r²SCAN with HSE06 band edges gives the hydrogen self-interstitial (H_i) in In(SeO3)(OH) (P-1) a zero-phonon line for hole capture in charge state 0 of 3.10 eV, a Franck–Condon shift for hole capture at charge 0 of 1.85 eV, an average phonon energy for hole capture in charge state 0 of 49 meV, a lower bound on the Huang–Rhys factor S for hole capture in charge state 0 of 37.5, a classical barrier for nonradiative hole capture in charge state 0 of 0.21 eV and an emission peak energy for radiative hole capture in charge state 0 of 1.24 eV.

r²SCAN with HSE06 band edges predicts that the selenium self-interstitial (Se_i) in Mg2OSe (Pmmn) (growth conditions giving the lowest defect formation energy) has an E_f(q = +2, EF = E_VBM) of 2.65 eV, an E_f(q = +1, EF = E_VBM) of 2.93 eV, an E_f(q = 0, EF = E_VBM) of 3.32 eV, an E_f(q = -1, EF = E_VBM) of 6.37 eV and an E_f(q = -2, EF = E_VBM) of 8.94 eV.

r²SCAN+U gives a (100)-oriented Ba2Ti6O13 surface (C2/m) (top layer a half layer of O, then Ba) a surface relaxation Δz of the outer O atoms (relative to the slab center, outward positive) of -0.15 angstrom.

HSE06 hybrid DFT predicts that a (11-1)-oriented Cs3NaPt2(CN)8·3H2O surface (C2/c) (top layer N, then N and C, from the bulk band edges) has an electron affinity χ of 3.11 eV.

r²SCAN+rVV10 gives a (10-10)-oriented trigonal Te surface (top layer Te, then Te and Te) a surface energy γ of 0.23 J m⁻².

HSE06 hybrid DFT gives a (001)-oriented Rb2UO2Cl4·2H2O surface (P-1) (top layer H (out of ClH), then OH, Cl (out of ClH) and Rb, from the bulk band edges) an ionization potential of 8.59 eV.

As measured, MgAl2O4 (spinel, Fd-3m) has a mean surface energy of 1.8 J/m² (surface enthalpy, average over faces, derived indirectly, oxide melt solution calorimetry). r2SCAN meta-GGA gives the (001) surface of MgAl2O4 (Cmcm) (ending in half a plane of O over Al) a surface energy γ of 1.87 J m⁻².

HSE06 hybrid DFT gives titanium at the hafnium position next to a nitrogen interstitial (Ti_Hf–N_i) in m-HfO2 (remark: Ti_Hf–N_i(+5) may not be converged; Ti_Hf–N_i can rearrange into a lower defect) a total spin moment for q = +5 of 0 μ_B.

r2SCAN meta-GGA gives BaFeTeO6 (C2) a convex hull distance ΔE_hull of 0.0 meV atom⁻¹, a cohesive energy per atom of 4.68 eV/atom, a mass density of 5.18 g/cm^3 and a SOC-corrected formation energy of -1.784 eV/atom.

r2SCAN meta-GGA predicts that a (10-10)-oriented ScPdGe surface (P-62m) (top layer a half layer of Pd, then ScPdGe) has a work function Φ of 4.20 eV.

HSE06 hybrid DFT predicts that a (001)-oriented Na4Ge2Se5 surface (P-1) (top layer a half layer of Na, then Se, from the bulk band edges) has an ionization potential of 5.10 eV.

r²SCAN with HSE06 band edges gives neodymium on the lithium site (Nd_Li) in LiTlNd2Mo4O16 (C2/c) (remark: further charges may be stable; 4f levels left out) an E(+2/+1) - E_VBM of 3.01 eV, an E_CBM - E(+2/+1) of 0.80 eV, an E(+1/0) - E_VBM of 3.53 eV and an E_CBM - E(+1/0) of 0.28 eV.

r2SCAN meta-GGA gives the (11-21) surface of Sc3O (P63/mcm) (ending in O over Sc) a work function Φ of 3.43 eV.

HSE06 hybrid DFT gives migration of the sulfur interstitial in zinc-blende GaP (net charge 0) a 3D migration barrier of 0.95 eV.

r²SCAN with HSE06 band edges predicts that the oxygen self-interstitial (O_i) in BaNb2O6 (Pbam) has an E(+2/0) - E_VBM of 1.22 eV, an E_CBM - E(+2/0) of 2.86 eV, an E(0/−2) - E_VBM of 2.05 eV and an E_CBM - E(0/−2) of 2.03 eV.

r2SCAN meta-GGA gives a (110)-oriented MnAl6 surface (Cmcm) (top layer Al, then 2 Al) a direction-averaged surface stress (tensile positive) of 1.0 N/m.

r²SCAN with HSE06 band edges predicts that sulfur at the oxygen position (S_O) in YP5O14 (C2/c) (Wyckoff site 8f, x = 0.08, y = 0.07, z = 0.09) (remark: further charges may be stable) has a PL FWHM (300 K, electron capture, initial charge +1) of 0.81 eV.

HSE06 hybrid DFT predicts that Ba on B's site in h-BN (P63/mmc) has an E(+1/0) - E_VBM of 1.47 eV, an E_CBM - E(+1/0) of 4.05 eV, an E(0/−1) - E_VBM of 2.13 eV and an E_CBM - E(0/−1) of 3.39 eV.

HSE06 hybrid DFT gives a (001)-oriented ordered BeSn0.5Si0.5P2 surface (I-4) (top layer a half layer of BeSn, then 2 P, from the bulk band edges) an ionization potential of 5.23 eV.

r2SCAN meta-GGA predicts that a (010)-oriented TlF3 surface (Pnma) (top layer F, then TlF, from the bulk band edges) has an ionization potential of 10.10 eV.

r²SCAN with HSE06 band edges predicts that dysprosium at the lanthanum position (Dy_La) in La4Bi2O9 (P1) (1a site at x = 0, y = 0, z = 0, growth conditions giving the lowest defect formation energy) (remark: further charges may be stable) has an E_f(q = 0, EF = E_VBM) of 0.18 eV.

HSE06 hybrid DFT gives Br on S's site in Bi3In4S10 (P-1) (site 2i at 0.37 0.52 0.9) an E(+1/−1) - E_VBM of 1.31 eV and an E_CBM - E(+1/−1) of 0.27 eV.

r2SCAN meta-GGA predicts that the (101) surface of Ag2GaAlS4 (I-4) (ending in Ag over S, Ag, S and Al, from the bulk band edges) has an ionization potential of 5.99 eV.

r²SCAN+rVV10 with HSE06 band edges predicts that lithium at the zinc position (Li_Zn) in kesterite Cu2ZnGeTe4 (growth conditions giving the lowest defect formation energy) has a formation energy (EF = Eg/2) of 0.22 eV.

r2SCAN meta-GGA gives a (110)-oriented Ca5Au2 surface (C2/c) (top layer Ca, then Au) a direction-averaged surface stress (tensile positive) of 0.3 N/m.

r²SCAN with HSE06 band edges predicts that Mg on Y's site in YCoO3 (Pnma) (remark: further charges may be stable) has a no. of unpaired e⁻ (charge 0) of 1 and a no. of unpaired e⁻ (charge -1) of 0.00.

r2SCAN meta-GGA predicts that lanthanum at the aluminum position next to magnesium at the aluminum position (La_Al–Mg_Al) in sapphire (Al2O3) (remark: the host may rearrange around La_Al–Mg_Al(+1)) has an association energy for (La_Al–Mg_Al)^{+1} formed from La_Al^{+1} + Mg_Al^{0} (isolated defects minus complex) of 0.63 eV.

r2SCAN meta-GGA predicts that a neutral Cu vacancy in 2H-CuGaO2 (P63/mmc) (Cu-rich) has a defect formation enthalpy ΔHf of 1.02 eV.

r2SCAN meta-GGA predicts that a (010)-oriented LaS2 surface (Pnma) (top layer S, then La) has a surface energy γ of 0.60 J m⁻².

r2SCAN meta-GGA gives the (100) surface of Y2Cr2C3 (C2/m) (ending in C over Y) a work function Φ of 4.30 eV.

r²SCAN+rVV10 with HSE06 band edges predicts that oxygen at the arsenic position (O_As) in RbGe3As3 (Pnma) (crystallographic site 4c, frac. coords. [0.12, 0.25, 0.42]) (remark: further charges may be stable) has an E(+1/−1) - E_VBM of 0.57 eV and an E_CBM - E(+1/−1) of 0.65 eV.

r²SCAN with HSE06 band edges predicts that a hydrogen interstitial (H_i) in Al4SiO8 (C2/m) has an E(+1/−1) - E_VBM of 4.19 eV and an E_CBM - E(+1/−1) of 2.44 eV.